Calculated properties

compound & system & functional & remark & result \\
\hline
amorphous Ga-Zn-O with Ga:Zn = 1:2 & Zn atom (neighbours O at 1.93, 1.97 and 2.02 Å; H at 2.25 Å; nearest metal Zn at 2.89 Å; 2.18 Å from the defect) at an O vacancy holding one H (charge 0; as H on metal; the missing O was bonded to 1 Ga and 3 Zn; nearest metals Ga at 1.8 Å, Zn at 2.1 Å, Zn at 2.2 Å, Zn at 3.0 Å and Ga at 3.3 Å) & LAK on r²SCAN geometries & a learned potential made the glass; this form is never the stable one in HSE06 & N$_s$↑ − N$_s$↓ in the atom's PAW sphere 0.015 electrons; p component of the local spin magnetization in the PAW sphere 0.012 electrons; d-projected spin population within the atomic PAW sphere 0.015 electrons \\
amorphous In-Ga-Zn oxide (In:Ga:Zn = 1:3:2) & Ga atom (neighbours O at 1.80, 1.83 and 1.89 Å; nearest metal Ga at 3.17 Å; 1.89 Å from the defect) with the most spin in its sphere at an O vacancy (charge +1; the missing O was bonded to 2 Ga and 1 Zn; nearest metals Ga at 1.9 Å, Zn at 2.0 Å, Ga at 2.2 Å, Ga at 3.7 Å and Zn at 3.9 Å) & HSE06 on r²SCAN geometries & a learned potential made the glass; this form is never the stable one in HSE06 & N$_s$↑ − N$_s$↓ in the atom's PAW sphere 0.048 electrons; p component of the local spin magnetization in the PAW sphere 0.076 electrons; d-projected spin population within the atomic PAW sphere 0.010 electrons \\
amorphous Ga-Zn-O with Ga:Zn = 1:1 & Ga atom (neighbours O at 1.82, 1.83, 1.88 and 1.91 Å; nearest metal Zn at 3.03 Å; 4.11 Å from the defect) at an O vacancy holding one H (charge 0; as H on metal; the missing O was bonded to 1 Ga and 3 Zn; nearest metals Zn at 2.0 Å, Zn at 2.0 Å, Ga at 2.0 Å, Zn at 2.1 Å and Zn at 3.6 Å) & LAK on r²SCAN geometries & a learned potential made the glass; this form is never the stable one in HSE06 & N$_s$↑ − N$_s$↓ in the atom's PAW sphere 0.004 electrons; p component of the local spin magnetization in the PAW sphere 0.005 electrons; d-projected spin population within the atomic PAW sphere 0.002 electrons \\
a-InGaZnO$_4$ (cooling rate 270 K/ps) & O atom (neighbours Ga at 1.82 Å (which has 3 O), Zn at 2.07 Å (4 O), Zn at 2.12 Å (5 O), In at 2.38 Å (6 O); 2.65 Å from the defect) at an O vacancy (charge +1; the missing O was bonded to 2 Ga and 1 Zn; nearest metals Ga at 1.8 Å, Ga at 2.0 Å, Zn at 2.5 Å, Zn at 3.1 Å and In at 3.3 Å) & LAK on r²SCAN geometries & a learned potential made the glass; this form is never the stable one in HSE06 & N$_s$↑ − N$_s$↓ in the atom's PAW sphere 0.005 electrons; p component of the local spin magnetization in the PAW sphere 0.082 electrons \\
amorphous Ga2O3 & Ga atom (neighbours O at 1.88, 1.90, 1.90 and 1.99 Å; nearest metal Ga at 2.76 Å; 2.0 Å from the defect) at an O vacancy (charge +1; the missing O was bonded to 3 Ga; nearest metals Ga at 1.7 Å, Ga at 2.0 Å, Ga at 2.8 Å, Ga at 3.1 Å and Ga at 3.4 Å) & LAK on r²SCAN geometries & a learned potential made the glass; it may ionize in a larger cell; this form is never the stable one in HSE06 & N$_s$↑ − N$_s$↓ in the atom's PAW sphere 0.056 electrons; p component of the local spin magnetization in the PAW sphere 0.037 electrons; d-projected spin population within the atomic PAW sphere 0.011 electrons \\
amorphous In-Zn-O with In:Zn = 1:5 & O atom (neighbours Zn at 1.87 Å (which has 3 O), Zn at 1.93 Å (3 O), Zn at 2.00 Å (4 O); 3.11 Å from the defect) at an O vacancy (charge +1; the missing O was bonded to 4 Zn; nearest metals Zn at 1.9 Å, Zn at 1.9 Å, Zn at 2.0 Å, Zn at 2.1 Å and Zn at 3.5 Å) & HSE06 on r²SCAN geometries & a learned potential made the glass; it may ionize in a larger cell; this form is never the stable one in HSE06 & N$_s$↑ − N$_s$↓ in the atom's PAW sphere 0.007 electrons; p component of the local spin magnetization in the PAW sphere 0.053 electrons \\
amorphous Ga-Zn-O with Ga:Zn = 2:1 & Ga atom (neighbours O at 1.89, 1.89, 1.99, 2.04 and 2.06 Å; nearest metal Ga at 2.82 Å; 2.1 Å from the defect) at an O vacancy holding one H (charge 0; as H on metal; the missing O was bonded to 2 Ga and 2 Zn; nearest metals Ga at 1.9 Å, Zn at 2.1 Å, Ga at 2.1 Å, Zn at 3.2 Å and Ga at 3.2 Å) & HSE06 on r²SCAN geometries & a learned potential made the glass; this form is never the stable one in HSE06 & N$_s$↑ − N$_s$↓ in the atom's PAW sphere 0.003 electrons; p component of the local spin magnetization in the PAW sphere 0.004 electrons; d-projected spin population within the atomic PAW sphere 0.003 electrons \\
amorphous In-Ga-Zn oxide (In:Ga:Zn = 1:3:6) & Ga atom (neighbours O at 1.85, 1.87, 1.99 and 2.30 Å; nearest metal Ga at 2.61 Å; 4.3 Å from the defect) at an O vacancy holding one H (charge 0; as H on metal; the missing O was bonded to 1 Ga and 3 Zn; nearest metals Zn at 1.5 Å, Ga at 2.1 Å, Zn at 2.6 Å, Zn at 3.1 Å and Ga at 3.2 Å) & HSE06 on r²SCAN geometries & a learned potential made the glass; this form is never the stable one in HSE06 & N$_s$↑ − N$_s$↓ in the atom's PAW sphere 0.070 electrons; p component of the local spin magnetization in the PAW sphere 0.077 electrons; d-projected spin population within the atomic PAW sphere 0.013 electrons \\